Calculations on Si-substituted HfO2 with the tetragonal P42/nmc structure and an Si cation fraction of 6.25% (lattice-matched to the polar phase's (001) plane under -3% biaxial strain, own minimum-energy orientation, cation disorder from a single Hf30Si2O64 SQS) with r²SCAN+rVV10 (remark: not checked against measurements; the tetragonal cell is distorted, and is tetragonal only on average) yield a mean electronic dielectric constant of 4.61.
Calculations on Ga-doped monoclinic ZrO2 (P21/c) with Ga on 6.25% of cation sites and charge-compensating vacancies on 1.56% of O sites (unstressed, disorder represented by a single Zr30Ga2O63 quasirandom cell) with HSE06 hybrid DFT (remark: not checked against measurements) yield a mean electronic dielectric constant of 4.44.
With DFT (PBEsol), we obtain for the polar Pca2₁ phase of Hf0.5Zr0.5O2 with 12.5 cat.% Gd and compensating vacancies on 3.12% of O sites (unstressed, disorder represented by a single Hf14Zr14Gd4O62 quasirandom cell) (remark: not checked against measurements) a mean electronic dielectric constant of 5.17.
Calculations on polar Pca2₁ Hf0.5Zr0.5O2 with cation-site fractions of 6.25% Sc and 3.12% W (unstressed, disorder represented by a single Zr15Hf14Sc2WO64 quasirandom cell) with r²SCAN+rVV10 (remark: not checked against measurements) yield a mean electronic dielectric constant of 4.96.